First-principles data

formula, case, theory, remark, minimum internuclear distance r_min(Te–C) [angstrom]
gaseous TeMe(vinyl)⁻, "doublet, in loosely held pieces, anion of: methyl(vinyl)tellurium", ωB97X-D3(BJ), the ion is at best metastable, 2.097